DFT results

## Sr2ZnSiS5 (P21/c)
r2SCAN meta-GGA results
formation energy: -1.58 eV/atom

## Bi2CoTe5 (C2), no spin
r2SCAN+rVV10 results
formation energy: -0.19 eV/atom